compound  case  method  remark  energy relative to AbA BaB stacking [meV per unit cell]  d_int (distance between the layers' facing atomic planes) [Å]  out-of-plane potential difference (top minus bottom, in vacuum) [mV]
bilayer of WSSe (S-W-Se from the bottom) on MoSe2 midway between AbA BaB and AbA CbC stacking  atomic planes listed from the bottom, A/B/C for anions, layers strained to share one in-plane unit cell  r²SCAN+rVV10  not checked against measurements  20.63  3.314  667.5